First-principles data

Within transition-state theory on RPBE//r²SCAN+rVV10, the etch step (*O)SiF3 + H(g) → *OH + SiF3(g) (H• breaking the last Si-O back bond, from the O side; once the site has reacted with 2 HF) on F-terminated α-cristobalite SiO₂(101) (4.9 F nm⁻²) (cell area 1.63 nm²) (remark: r2SCAN+rVV10 missed its lab check on barriers; a lower path may exist; semilocal DFT tends to lower or remove radicals' barriers) is found to have a log₁₀[r(1 Torr, 25 °C)/s⁻¹] for reaction from the gas phase (r per free site) of -20.1, a log₁₀[r(1 Torr, 250 °C)/s⁻¹] for reaction from the gas phase (r per free site) of -9.2 and a log₁₀[r(1 Torr, 600 °C)/s⁻¹] for reaction from the gas phase (r per free site) of -3.4.

An In atom occupying an Al lattice site in α-Al₂O₃ (#167) (q = -2, In relaxed off-site, no electron–phonon scattering, defect density 1e20 cm⁻³) was studied in HSE06 (partly with r²SCAN force constants) + T-matrix and Boltzmann transport (remark: the same calculation in r2SCAN missed its lab check on dopants that give free carriers; the defect's scattering is probably a little low), where its average inverse relaxation time for phonon-defect scattering at 2 THz equals 3.7 ns⁻¹, its average inverse relaxation time for phonon-defect scattering at 3 THz equals 130 ns⁻¹, its average inverse relaxation time for phonon-defect scattering at 4 THz equals 380 ns⁻¹, its average inverse relaxation time for phonon-defect scattering at 6 THz equals 200 ns⁻¹, its average inverse relaxation time for phonon-defect scattering at 8 THz equals 220 ns⁻¹ and its average inverse relaxation time for phonon-defect scattering at 12 THz equals 280 ns⁻¹.

Cleavage fracture on (100) planes in LiF (#225) (lithium and fluorine in the top layer of each fracture surface, split between planes spaced 1.99 Å apart) was studied in r²SCAN, where its traction at a rigid opening displacement of 0.15 Å equals 6.71 GPa, its traction at a rigid opening displacement of 0.3 Å equals 8.91 GPa, its traction at a rigid opening displacement of 0.45 Å equals 8.32 GPa, its traction at a rigid opening displacement of 0.6 Å equals 6.72 GPa, its traction at a rigid opening displacement of 0.8 Å equals 5.70 GPa and its traction at a rigid opening displacement of 1.05 Å equals 4.34 GPa.

Within RPBE on rescaled PBEsol geometries, the (335) surface of CoSi2 (fluorite structure, unreconstructed, terrace ending in a whole Si-Co-Si layer, vicinal to (111), third lowest-energy edge termination in PBEsol at midway chemical potentials, whose least coordinated atom is Co with 4 neighbours, with 1 fewer Si atom per period than the crystal and its terraces would have) (remark: not checked against measurements) is found to have a workfunction of 4.49 eV.

the elementary step BH₂* + * → BH* + H* on Ru(0001) was studied in rev-vdW-DF2, where its B-H bond length in the transition state (breaking bond) equals 2.13 Å, its transition-state imaginary-mode wavenumber with immobile slab atoms, sign dropped equals 282 cm-1, its net Bader charge of the adsorbate at the transition state equals -0.12 e and its ΔZPE‡ (forward) equals -0.08 eV.

copper interstitial in amorphous HfO₂ (q = 0, ensemble mean over amorphous models, lowest-energy site in each) was studied in HSE06 on r²SCAN geometries (remark: not checked against measurements; a learned potential made the glass; charge or spin leaves the guest in some cells; the glass settled further in some cells), where its formation energy with μ_Cu set to the energy of an isolated Cu atom equals -0.68 eV.

adsorbed AlF on the (111) surface of iridium (supercell area of 1.03 nm²) was studied in harmonic free energies on RPBE//rev-vdW-DF2 (remark: not checked against measurements; rough, and ignores reactions), where its steady coverage at thermodynamic equilibrium under 10 Pa AlF at 200 °C equals 11.6 per nm², its steady coverage at thermodynamic equilibrium under 10 Pa AlF at 300 °C equals 11.6 per nm² and its steady coverage at thermodynamic equilibrium under 10 Pa AlF at 400 °C equals 11.6 per nm².

MoOCl4 adsorbed on TiN(111) capped by 1 ML O in the next-layer N positions, with one in three O bearing H (surface cell area 0.93 nm²) was studied in r²SCAN+rVV10 (remark: includes a rearrangement of the surface), where its Δμz of the cell on adsorption, with z along the outward normal and positive meaning positive end outward equals -0.97 e Å, its work-function shift on adsorption equals 1.88 eV, its zero-point vibrational energy correction to E_ads equals 0.01 eV and its ΔS_ads (harmonic, 250 °C, 1 bar) equals -195 J/(mol K).

The etch step *RhBr2 + *Br → RhBr3(g) (the Rh is an adatom, and takes Br from the terrace) on Rh(111) with its terrace covered by 1.0 Br per nm² (0.99 nm² supercell) was studied in rev-vdW-DF2//r²SCAN+rVV10 (remark: not checked against measurements; its electronic state is in doubt; r2SCAN+rVV10's magnetism here may be an artefact), where its energy of reaction forming the adsorbed product, lowest-energy structure found equals 0.24 eV.

Within r²SCAN, an O atom (bonded to 1 In and 3 Zn; 3.11 Å from the defect) at interstitial H (charge -1; as H on metal; nearest metals Ga at 1.6 Å, Zn at 1.9 Å, Ga at 2.5 Å, Zn at 3.2 Å and Zn at 3.5 Å) in amorphous indium gallium zinc oxide with an atomic ratio of In:Ga:Zn = 1:3:6 (remark: not checked against measurements; a learned potential made the glass; usually not the lowest form at this charge; without the cell's charged background, about 0.2 eV higher per unit of positive charge; with the core hole its sign may differ) is found to have an initial-state contribution to the O 1s binding energy shift from the average over O atoms in the defect-free film of 0.39 eV and an initial-state ΔBE(O 1s) vs. the same atom without the defect of -0.08 eV.

gaseous [Sn(OiPr)2]2 was studied in PBE0-D3(BJ), where its dipole moment of the molecule, μ equals 0.00 D, its energy of the highest-lying occupied molecular orbital equals -6.50 eV, its calculated E_gap (HOMO-LUMO) equals 5.41 eV, its zero point energy equals 1030.1 kJ mol⁻¹, its standard absolute molar entropy, 298 K equals 719 J/(mol K) and its harmonic wavenumber of the strongest infrared band equals 1164 cm-1.

The ligand transfer F* + HCl → Cl* + HF, which hands Cl to a top Hf atom (originally bonded to 5 F and 3 O) on fluorinated monoclinic HfO2(-111), with 18.3 F per nm² (1.31 nm² cell) was studied in rev-vdW-DF2//r²SCAN+rVV10 (remark: r2SCAN+rVV10 missed its lab check on barriers; no saddle was found; the ligand ends on another atom; the starting site has a lower form; the surface is metastable, as it has a lower form), where its activation energy Ea, referenced to the adsorbed state equals 0.73 eV.

Within RPBE, the Y vacancy on Al/Y-terminated C15 Al2Y(111) (ideal bulk truncation, energetically most favorable termination) (remark: not checked against measurements; uses lower magnetic states in which it wasn't relaxed; this ideal face wouldn't be stable in equilibrium) is found to have an effective formation energy at 300 °C relative to the stoichiometric bulk crystal of 0.18 eV.

Within r²SCAN, a Ga atom (bonded to 4 O; 3.95 Å from the defect) at an O vacancy holding two H (charge 0; as two H on metals; the missing O was bonded to 1 In and 2 Ga; nearest metals Ga at 1.9 Å, Ga at 2.0 Å, In at 2.2 Å, In at 3.5 Å and Ga at 3.7 Å) in amorphous ternary oxide containing indium and gallium in a mole ratio of 1 to 1 (remark: not checked against measurements; a learned potential made the glass; with the core hole its sign may differ) is found to have an initial-state contribution to the Ga 1s binding energy shift from the average over Ga atoms in the defect-free film of 0.08 eV and an initial-state ΔBE(Ga 1s) vs. the same atom without the defect of 0.04 eV.

HfCl4 adsorbed on a full inhibitor layer of hexafluoroacetylacetone (enol) (bound by Hhfac → C5HO2F6* + ½ H2; 2.7 per nm²), less one molecule per cell, on clean Cu(111) surface (surface cell area 1.48 nm²) was studied in transition-state theory on optB88-vdW//r²SCAN+rVV10 (remark: not checked against measurements; with estimated vibrations), where its Arrhenius activation energy Ea,des for desorption of the intact molecule, T = 250 °C equals 0.79 eV, its decadic logarithm of the molecular desorption rate constant in s⁻¹ at 150 °C equals 7.4, its decadic logarithm of the molecular desorption rate constant in s⁻¹ at 250 °C equals 9.2 and its decadic logarithm of the molecular desorption rate constant in s⁻¹ at 350 °C equals 10.4.

Within HSE06, P adatom on free-standing monolayer black phosphorus (remark: not checked against measurements) is found to have a formation energy when neutral (from black P) of 1.71 eV and a formation energy when neutral (with P from the monolayer itself) of 1.71 eV.

CrB-type ZrSi (single-crystalline, (001) top surface, in-plane current with I ⟂ [100], specularity parameter p = 0 at all surfaces) was studied in r²SCAN + a Boltzmann size-effect model (remark: not checked against measurements; its bulk resistivity comes from a calculation that missed its lab check), where its ρ_film (5 nm, 295 K) equals 31.1 μΩ cm, its ρ_film (10 nm, 295 K) equals 23.0 μΩ cm and its ρ_film (20 nm, 295 K) equals 18.5 μΩ cm.

Within ωB97M-V/SMD//B3LYP-D4, the first transition state in the aqueous cleavage of the Ge-Si bond of Ge(OH)2F-SiH3 (a cluster model of SiGe) by OH⁻ (3 further explicit waters, etchant at 1 mol/L, associative path; at this point: Ge-O forms and H transfer) is found to have a Wiberg bond order between the central Ge and the leaving Si of 0.91, a central Ge atomic charge (IAO) of 1.36 e, a leaving Si atom charge (IAO) of 0.43 e and a Ge-O WBO (bond being formed) of 0.10.

Within HSE06, a normal Si–Si bond in the vicinity of the Si(001)-SiO₂ interface (model no. 2) (1.9 Å into the Si from interface 1, at a site bonded to 2 O + 2 Si, Fermi level at the VBM of Si) (remark: one site in one model; not checked against measurements) is found to have a charge-state +2 formation energy measured from the as-built neutral site of 1.50 eV, a charge-state +1 formation energy measured from the as-built neutral site of 1.34 eV and a charge-state 0 formation energy measured from the as-built neutral site of 0.00 eV.

The etch reaction CoCl2(s) + CH3CN(g) → CoCl2(CH3CN)(g) of CoCl₂ bulk (R-3m) was studied in ωB97M-V//r²SCAN+rVV10 (remark: only r2SCAN+rVV10 has a lab check's verdict), where its overall reaction energy per atom removed equals 1.54 eV.

gaseous C2F3I (name: trifluoroiodoethylene) was studied in r²SCAN-D4//ωB97X-D3(BJ) (remark: not checked against measurements), where its adiabatic electron affinity equals 1.15 eV and its vertical electron detachment energy of the anion equals 2.64 eV.

V_O–N complex near the a-HfO₂/a-InGa₃Zn₂O₈ interface (2.5 angstroms inside the InGa₃Zn₂O₈ (amorphous) from interface 1) was studied in r²SCAN (remark: one site in one model; the glass itself may hold the carrier; includes a wider rearrangement of the stack; its depth differs with its charge; the same calculation in HSE06 missed its lab check), where its Et − Ev (+4/+1), a-InGa₃Zn₂O₈ equals 1.35 eV and its Et − Ev (+4/0), a-InGa₃Zn₂O₈ equals 1.31 eV.

Within RPBE ΔSCF on r²SCAN+rVV10 geometries, a surface Co atom (bonded to H and 9 Co, and to Si of the adsorbate; 0.1 Å above the adsorbate-free surface's top heavy atom) beside reacted SiHCl3 (split into Cl2Si (on Co), H (on Co) and Cl (on Co)) on bare Co(0001) (coverage 1.19 per nm²) (remark: its lab check passed, but had no case like this; its calibration, in a metal, may not carry over; other products may be lower; about the mean of a spin-split line) is found to have a Co 2p3/2 core-level binding energy relative to EF (calibrated against one experimental peak) of 778.24 eV.

wurtzite Al0.83Sc0.17N with Gd on 16.7% of the cation sites (stress-free, one quasi-random Al32Sc8Gd8N48 cell) was studied in HSE06, where its open-circuit LA velocity along c, vL^D equals 7.73 km/s.

Within optB88-vdW//r²SCAN+rVV10, the reaction Hf(NMe2)4 → Hf(NMe2)3* + NMe2* (Hf(NMe2)4 = tetrakis(dimethylamido)hafnium) at a full inhibitor layer of trimethoxy(propyl)silane (bound by Si(nPr)(OMe)3 → SiC5H13O2* + CH3O*; 1.3 per nm²) on clean (001) surface of C54-type TiSi₂ (surface cell area 1.57 nm²) (remark: not checked against measurements; the slab has a lower form) is found to have a reaction energy to the adsorbed products, relative to the separated reactants of -0.44 eV.

anyuiite (AuPb₂) (crystal structure from r2SCAN) was studied in r²SCAN + Boltzmann transport with a constant mean free path (remark: not checked against measurements), where its transverse orbital magnetoresistance ratio averaged over three axes for field times mean free path of 100 T nm equals 1.9 %, its transverse orbital magnetoresistance ratio averaged over three axes for field times mean free path of 1000 T nm equals 44 %, its longitudinal Lorentz-force magnetoresistance Δρ/ρ0 (three-axis mean, B × mean free path = 100 T nm) equals 1.1 % and its longitudinal Lorentz-force magnetoresistance Δρ/ρ0 (three-axis mean, B × mean free path = 1000 T nm) equals 26 %.

Within r²SCAN, the nearest metal to an H on metal at an O vacancy holding one H (charge +1) in amorphous In-Ga-Zn oxide (In:Ga:Zn = 1:2:1) (remark: such values missed their lab check; a learned potential made the glass; some sites include a lasting rearrangement of the glass) is found to have a ⁷¹Ga QCC magnitude (C_Q), avg. of 8 sites where the metal is Ga of 18.6 MHz, a ⁷¹Ga nuclear quadrupole coupling constant C_Q (smallest absolute value, 8 sites with Ga in that position) of 3.8 MHz, a highest gallium-71 quadrupolar coupling magnitude C_Q across 8 sites where the atom is gallium of 29.9 MHz and a 1σ spread in the absolute ⁷¹Ga quadrupole coupling constant C_Q across 8 sites where the atom is Ga of 8.7 MHz.

Within r²SCAN, a Ga atom (neighbours O at 1.81, 1.85, 1.89 and 1.91 Å; nearest metal In at 2.83 Å; 3.72 Å from the defect) at an O vacancy (charge +1; the missing O was bonded to 2 In and 1 Ga; nearest metals In at 1.8 Å, Ga at 2.0 Å, Zn at 3.0 Å, In at 3.1 Å and Ga at 3.4 Å) in low-density amorphous InGaZnO₄ (4.75 g/cm³) (remark: a learned potential made the glass; this form is never the stable one in HSE06) is found to have a s-channel spin population in the atom's projector augmented-wave sphere of -0.001 electrons, a p-projected spin density integrated over the atomic PAW sphere of -0.002 electrons and a d spin density integrated over the atom's PAW sphere of 0.000 electrons.

splitting of chemisorbed CH₃F into adsorbed CH₃ and a fluorine adatom on Al-terminated Al₃Ta(110) was studied in rev-vdW-DF2 (remark: not checked against measurements), where its ΔE_rxn (species adsorbed separately) equals -2.19 eV.

Within PBE0-D3(BJ), gaseous LuEt3 is found to have a dipole moment of the molecule, μ of 2.59 D, an energy of the highest-lying occupied molecular orbital of -5.78 eV, a calculated E_gap (HOMO-LUMO) of 4.93 eV, a zero point energy of 489.2 kJ mol⁻¹, a standard absolute molar entropy, 298 K of 473 J/(mol K) and a harmonic wavenumber of the strongest infrared band of 2628 cm-1.

Within r²SCAN, an added nitrogen atom in amorphous Ti₄₂Si₈N₅₀ (in one cell, at the highest saddle of the easiest endless path, with nearby atoms N 1.39, Ti 2.02, Ti 2.02, Ti 2.13, Ti 2.17 Å away) (remark: a learned potential made the glass) is found to have a Bader effective charge of N of -1.17 e, an est. partial vol. of N of 9.8 Å³ and a maximum atomic displacement in the host (occurring for N) of 0.88 Å.

Within ωB97X-D3(BJ), gaseous AlMe2(NCO)⁺ (doublet, cation of: (isocyanato)dimethylaluminium) is found to have an Al partial atomic charge (Hirshfeld) of 0.81 e, a least positive partial charge on a single methyl ligand from Hirshfeld population analysis of 0.04 e, a Hirshfeld charge per methyl ligand (most positive value) of 0.30 e, a Hirshfeld charge on the isocyanato ligand of -0.15 e, an unpaired spin population on aluminum from Hirshfeld analysis of 0.12 and a minimum Hirshfeld spin population of an individual coordinated methyl group of 0.16.